DFT results

Calculations on the (101) surface of Sc5PtAu4 (P4/mmm) (9.9 Å film) with r2SCAN yield a surface energy of 1.53 J/m^2.